Crystal, Space group, System, Method, Energy of formation [eV]
Tl₃Lu₅, P6₃/mcm, "neutral O in an interstitial position (Oᵢ), 32-site supercell, μ_Tl at the Tl-rich limit", DFT (PBEsol), -5.68